First-principles data

HSE06 predicts that Na2LaYSe4 (P2/m) has an enthalpy of formation of -1.95 eV atom⁻¹.
AM05 gives KCoO2 (P63/mmc) an enthalpy of formation of -1.27 eV atom⁻¹.
r2SCAN+rVV10 predicts that C3H3BrN2O3 (P21/m) has an enthalpy of formation of -0.12 eV atom⁻¹.
PBEsol gives ordered Co2FeSn0.25Si0.75 (Pm-3m) an enthalpy of formation of -0.29 eV atom⁻¹.